At the HSE06@PBE level, the (0 0 1) face of HfOS (#198) (11.3 Å film) shows a calculated band gap of 3.31 eV.
At the DFT (r2SCAN) level, the (0 0 1) face of B1 PbTe (9.8 Å film) shows a calculated band gap of 1.12 eV. Measurements on bulk PbTe (Fm-3m) find a band gap of 0.32 eV (direct).
According to DFT (PBEsol), GeSnO4 (#31) has a calculated band gap of 0.97 eV.
According to HSE06@PBE, a two-dimensional (2D) nanosheet of PbSnO2 (#99) (3 layers) has a calculated band gap of 0.95 eV.
At the DFT (r2SCAN) level, the (11-20) surface of Ge2Sn (P-3m1) (8.4 Å film, hydrogen-capped) shows a calculated band gap of 1.06 eV.
At the r2SCAN+rVV10 level, Fe2Co2PdPtMn2 (#160) shows a calculated band gap of 0.00 eV.
At the DFT (PBE) level, a film, in (010) orientation, of TiPtSi2 (about 13 Å thick (on the ordered crystal's own axes), with Pd for the outermost Pt) shows a calculated band gap of 0.00 eV.
At the hybrid DFT (HSE06) level, a sheet of AlB2N3 shows a calculated band gap of 4.84 eV.
According to DFT (LDA), the (0 1 0) face of Nb2AsP (#8) (6.8 Å film) has a calculated band gap of 0.00 eV.
According to HSE06@PBE, a (100) film of Ga2O3 (about 12 Å thick, with In for the outermost Ga) has a calculated band gap of 3.69 eV.
At the HSE06+D3(BJ) level, Be2BiI (#156) (remark: doubtful: the cells may differ in a second way, such as a distortion that only some of them made, so their differences needn't come from the stated change) shows a calculated band gap of 0.37 eV.
At the optB88-vdW level, a film, in (10-10) orientation, of PtTe2 (about 14 Å thick) shows a calculated band gap of 0.00 eV.